First-principles data

Task: estimate the hybrid DFT (HSE06) result for a silicon–oxygen divacancy (VSi–VO) in α-quartz SiO$_2$ (P3$_2$21) (overall spin moment 0 μB when the defect charge is +2, 1 μB when it is +1, metastable arrangement when it is +2) (remark: a lower electronic state was found; it has rearranged away from the named sites; one charge is never the lowest (negative U); an unsure charge correction; other motions may carry the capture; the carrier changes its orbital on the way; one vibration describes it poorly; from an extrapolated curve; such barriers missed their lab check, and real ones can be far lower).
Answer: activation barrier for capture of an electron at charge +2, Marcus model 0.40 eV

Q: What does DD-r2SCAN give for an Al-site vacancy (VAl) in alpha-Al$_2$O$_3$ (R-3c) (overall spin moment 1 μB when the defect charge is -2, 0 μB when it is -3) (remark: such barriers missed their lab check, and real ones can be far lower)?
A: The Marcus hole-capture barrier, q = -3 is 0.27 eV.

Q: What does DFT (r2SCAN) give for interstitial Zr in diamond cubic Si (Fd-3m) (net spin 3 μB at charge +1 and 2 μB at charge 0) (remark: the spin is unsure; such barriers missed their lab check, and real ones can be far lower)?
A: The activation barrier for capture of an electron at charge +1, Marcus model is 0.15 eV, the classical hole capture barrier at charge 0 from the configuration coordinate diagram is 1.09 eV and the Marcus hole-capture barrier, q = 0 is 1.42 eV.

Q: What does HISS give for substitutional Se on the O site (SeO) in monoclinic HfO$_2$ (P2$_1$/c) (oxygen site having 3 hafnium neighbours, mean distance 2.08 Å, excess of spin-up over spin-down worth 1 μB at charge +1 and 0 μB at charge 0) (remark: it has rearranged away from the named sites; one charge is never the lowest (negative U); the host also self-traps holes; such barriers missed their lab check, and real ones can be far lower)?
A: The Marcus hole-capture barrier, q = 0 is 0.31 eV.

Q: What does hybrid DFT (HSE06) give for substitutional Si on the Zr site (SiZr) in baddeleyite (ZrO$_2$) (overall spin moment 1 μB when the defect charge is +1, 0 μB when it is 0, metastable arrangement when it is +1) (remark: from an extrapolated curve; such barriers missed their lab check, and real ones can be far lower)?
A: The activation barrier for capture of an electron at charge +1, Marcus model is 1.87 eV.

Task: estimate the DD-r2SCAN result for a vacancy–B defect pair (VSi–BGe) in zinc blende SiGe (chemically ordered alloy, total spin moment of 0 μ_B in the +1 charge state and 1 μ_B in the 0 charge state) (remark: the carrier changes its orbital on the way; such barriers missed their lab check, and real ones can be far lower).
Answer: activation barrier for capture of an electron at charge +1, Marcus model 2.03 eV, classical hole capture barrier at charge 0 from the configuration coordinate diagram 0.00 eV and Marcus hole-capture barrier, q = 0 0.00 eV

Q: What does DD-r2SCAN give for an In-site vacancy (VIn) in cubic In$_2$O$_3$ (indium site having 6 oxygen neighbours, mean distance 2.19 Å, excess of spin-up over spin-down worth 3 μB at charge +2 and 2 μB at charge +1) (remark: the same atoms are lower as another defect; the spin is unsure; the host also self-traps holes; such barriers missed their lab check, and real ones can be far lower)?
A: The Marcus hole-capture barrier, q = +1 is 0.00 eV.

Q: What does DD-r2SCAN give for a N-site vacancy (VN) in sinoite (Si$_2$N$_2$O) (overall spin moment 0 μB when the defect charge is +1, 1 μB when it is 0) (remark: the same atoms are lower as another defect; such barriers missed their lab check, and real ones can be far lower)?
A: The activation barrier for capture of an electron at charge +1, Marcus model is 1.34 eV, the classical hole capture barrier at charge 0 from the configuration coordinate diagram is 1.68 eV and the Marcus hole-capture barrier, q = 0 is 0.97 eV.